Calculations on monoclinic KNO2 (#14) with HSEsol yield a calculated direct band gap of 4.682 eV.